Computed values

crystal & space group & system & functional & remark & surface energy γ [J/m²] \\
\hline
Gd3YV4O16 & C222 & (011) surface & r²SCAN+U & - & 0.62 \\
ScCu3Ga2 & P63/mmc & (11-20) surface & r2SCAN & - & 1.34 \\
Ga5Pd2Mg5 & C2/m & (20-1)-oriented surface & r2SCAN & perhaps lowered by a distortion & 0.79 \\
HgCaSi2P4 & I-4 & (121)-oriented surface & r2SCAN & - & 0.66 \\
cobaltite (cobalt arsenic sulfide) & - & (001)-oriented surface, spin polarization neglected & r2SCAN & may be polar & 1.22 \\
CsHg3Bi & Cmcm & (101) surface & r²SCAN+rVV10 & - & 0.39 \\
GaZnPt2 & P4/mmm & (111)-oriented surface & r²SCAN+rVV10 & - & 1.40 \\
SZO & Pnma & (121)-oriented surface & r2SCAN & - & 1.32 \\
PbMn2Cl6 & P-31m & (2-1-12) surface & r²SCAN+U+rVV10 & - & 0.34 \\
HgAg2SiTe2Se2 & C2 & (110)-oriented surface & r2SCAN & - & 0.26 \\
MgZrGa2 & P4/mmm & (111) surface & r2SCAN & - & 1.23 \\
Fe3CaO5 & Cmcm & (130)-oriented surface & r2SCAN & - & 0.82 \\
CdMg2O3 & P-3m1 & (10-12)-oriented surface & r²SCAN+rVV10 & - & 1.07 \\
Ti2BC & Cmcm & (010)-oriented surface & r2SCAN & - & 2.27 \\
PrRh3B & Pm-3m & (100) surface & r2SCAN & - & 2.01 \\
Ti4GeC3 & P63/mmc & (10-11)-oriented surface & r2SCAN & - & 2.26 \\
AlInO3 & P63/mmc & (21-30)-oriented surface & r2SCAN & - & 1.44 \\
ZnHf2N & Cmcm & (021)-oriented surface & r2SCAN & - & 2.16 \\
magnesium tetraboride & Pnma & (100)-oriented surface & LDA & - & 2.20 \\
Ge2Te3 & C2 & (001)-oriented surface & r²SCAN+rVV10 & - & 0.14 \\
Sn2Ag2Ba & I4/mmm & (103)-oriented surface & r2SCAN & - & 0.58 \\
BiCa3O6 & R-3 & (10-11)-oriented surface & r2SCAN & - & 0.63 \\
NiZnAl4 & I4/mcm & (114) surface, no spin & r2SCAN & - & 1.29 \\
Bi2InTe & P4/mmm & (210)-oriented surface & r²SCAN+rVV10 & - & 0.41 \\
Ag2SbSe3 & Pnma & (010)-oriented surface & r²SCAN+rVV10 & - & 0.49 \\
Th6MnHg2 & P-62m & (11-21) surface & r2SCAN & - & 1.10 \\
In6Mg6La & Immm & (110)-oriented surface & r2SCAN & - & 0.72 \\
CdMn & Pm-3m & (110)-oriented surface & r2SCAN & - & 1.05 \\
AgHg2AlTe4 & I-42m & (110) surface & r²SCAN+rVV10 & - & 0.35 \\
CuSn2Sb3 & R3m & (01-18) surface & r²SCAN+rVV10 & perhaps lowered by a distortion & 0.49 \\
Ru3Re & P63/mmc & (30-31)-oriented surface & r2SCAN & - & 3.32 \\
CuPt-ordered InSb0.5As0.5 & - & (01-18)-oriented surface & r²SCAN+rVV10 & - & 0.59 \\